Computed values

CaAl3Ge (P1), neutral Al vacancy (site 1 of 3), 25-atom cell
functional: DFT (PBEsol)
density of states within about 0.4 eV of the Fermi level: 0.406 states/eV per atom

Pt6Mg2B (P4/mmm), neutral Pt-on-Mg antisite defect, 36-atom cell
functional: MVS
density of states within about 0.4 eV of the Fermi level: 0.527 states/eV per atom

L12 Cu3Pd, Pd-site Y, 1 in 8
functional: DFT (r2SCAN)
density of states within about 0.4 eV of the Fermi level: 0.336 states/eV per atom

Ti4RhBi2 (C2/c), neutral Bi-on-Rh antisite, 28-atom cell
functional: HISS
density of states within about 0.4 eV of the Fermi level: 0.603 states/eV per atom

NiMnS4 (Imma), S-site N (next to 2 Mn and 1 Ni), 12.5% N
functional: DFT (r2SCAN)
remark: not the ground state
density of states within about 0.4 eV of the Fermi level: 0.289 states/eV per atom
spin polarisation near the Fermi level: 10.88 %
net spin moment of the cell: 4.784 μB

Sn3AuSr3 (P-1), neutral missing Sn atom (next to 2 Sn), 28-atom cell
functional: r²SCAN+D3(BJ)-ATM+SOC
density of states within about 0.4 eV of the Fermi level: 0.355 states/eV per atom

ScGe3 (Cmcm), neutral N in an interstitial position, 32-atom cell
functional: hybrid DFT (HSE06)
density of states within about 0.4 eV of the Fermi level: 0.262 states/eV per atom

Rh7Yb4Sb6 (Im-3m), Rh-site Au (6-fold site), 1 in 14
functional: AM05
density of states within about 0.4 eV of the Fermi level: 0.390 states/eV per atom

Ni2TiTe3 (P21/m), neutral Ti-on-Te antisite defect (next to 2 Ni and 2 Ti), 24-atom cell
functional: hybrid DFT (HSE06)
density of states within about 0.4 eV of the Fermi level: 0.478 states/eV per atom

ordered PtSe1.5Te0.5 (P3m1), neutral Te-on-Pt antisite defect (site 4 of 4), 36-atom cell
functional: r²SCAN+D3(BJ)
remark: doubtful: the average over energy may be far from the value at the Fermi level itself, and can even change the other way
density of states within about 0.4 eV of the Fermi level: 0.306 states/eV per atom

Ni2PdCo (I-4m2)
functional: AM05
density of states within about 0.4 eV of the Fermi level: 1.367 states/eV per atom
spin polarisation near the Fermi level: -65.47 %
largest spin moment on one atom: 1.817 μB

Cr6LaS8 (R-3), S-site Se (3-fold site), 1 in 16
functional: OFR2
density of states within about 0.4 eV of the Fermi level: 0.434 states/eV per atom